Calculations on a surface Ta atom (bonded to 10 Ta, and to Ru of the adsorbate; 0.1 Å below the adsorbate-free surface's top heavy atom) beside reacted RuO4 (split into ORu (on Ta) and 3 × O (on Ta)) on bare Ta(110) surface (θ = 0.81 nm⁻²) with r2SCAN+rVV10 (remark: other products may be lower) yield a shortest bond length Ta-Ta of 2.69 Å, a longest bond length Ta-Ta of 3.49 Å and a bond length Ta-Ru (to the adsorbate) of 2.36 Å.